Formula; System; Theory; Remark; Monolayer thickness d between the uppermost atoms of the uncoated substrate and of the molecules, neglecting H [Å]
pristine Mo(110); ordered monolayer of the thiol C8H18S (R-SH → RS* + ½ H2, R = octyl), 4.77 molecules/nm², 1 per cell; rev-vdW-DF2; this kind of calculation missed its lab check; 10.6
bare Cu(111); ordered monolayer of the phosphonic acid C18H39O3P (R-PO(OH)2 → RPO3H* + ½ H2, R = octadecyl), 4.55 molecules per nm², 1 per cell; rev-vdW-DF2; this kind of calculation missed its lab check; 20.9
pristine (-111) facet of monoclinic-phase HfO2; ordered monolayer of the thiol C12H23F3S (R-SH → RS* + H*, R = 12,12,12-trifluorododecyl, H* on a surface anion), 4.58 molecules/nm², 2 per cell; rev-vdW-DF2; "this kind of calculation missed its lab check; protons moved, so the layer isn't quite the equation's product"; 14.0
bare (101)-oriented anatase TiO2 substrate; ordered monolayer of the thiol C6H6S (R-SH → RS* + H*, R = phenyl, H* on a surface anion), 3.45 molecules/nm², 2 per cell; rev-vdW-DF2; this kind of calculation missed its lab check; 4.4
pristine Ta(110); ordered monolayer of the phosphonic acid C8H19O3P (R-PO(OH)2 → RPO3H* + ½ H2, R = octyl), 4.35 molecules/nm², 1 per cell; rev-vdW-DF2; this kind of calculation missed its lab check; 11.7
hydroxylated (0001) surface of α-quartz SiO2 (geminal silanols, 9.7 OH/nm²); ordered monolayer of the silanetriol C6H7F9O3Si (O-H* + R-Si(OH)3 → O-Si(OH)2R* + H2O, R = 1H,1H,2H,2H-perfluorohexyl), 3.25 molecules/nm², 2 per cell; rev-vdW-DF2; "this kind of calculation missed its lab check; the silanes aren't cross-linked"; 10.6
pristine (100) face of TiN; ordered monolayer of the phosphonic acid C4H11O3P (R-PO(OH)2 → RPO3H* + ½ H2, R = butyl), 3.74 molecules/nm², 1 per cell; rev-vdW-DF2; this kind of calculation missed its lab check; 6.0
pristine W(110); ordered monolayer of the phosphonic acid C10H6F17O3P (R-PO(OH)2 → RPO3H* + ½ H2, R = 1H,1H,2H,2H-perfluorodecyl), 2.83 molecules/nm², 1 per cell; rev-vdW-DF2; this kind of calculation missed its lab check; 13.2
pristine (001) facet of monoclinic-phase WO3; ordered monolayer of the carboxylic acid C11H5F17O2 (R-COOH → RCOO* + H*, R = 1H,1H,2H,2H-perfluorodecyl, H* on a surface anion), 3.69 molecules/nm², 2 per cell; rev-vdW-DF2; "this kind of calculation missed its lab check; protons moved, so the layer isn't quite the equation's product"; 13.2
pristine (111) face of Cu2O; ordered monolayer of the thiol C11H24OS (R-SH → RS* + H*, R = 11-hydroxyundecyl, H* on a surface anion), 3.23 molecules/nm², 1 per cell; rev-vdW-DF2; "this kind of calculation missed its lab check; a non-stoichiometric surface may be more stable; includes a rearrangement of the surface"; 10.8
pristine Au(111); ordered monolayer of the phosphonic acid C12H27O3P (R-PO(OH)2 → RPO3* + H2, R = dodecyl), 3.92 molecules/nm², 2 per cell; rev-vdW-DF2; "this kind of calculation missed its lab check; without the herringbone reconstruction"; 13.8
hydroxylated α-Al2O3(0001), with 15.3 bridging OH per nm²; ordered monolayer of the silanetriol C12H28O3Si (O-H* + R-Si(OH)3 → O-Si(OH)2R* + H2O, R = dodecyl), 3.41 molecules per nm², 2 per cell; rev-vdW-DF2; "this kind of calculation missed its lab check; the silanes aren't cross-linked"; 11.5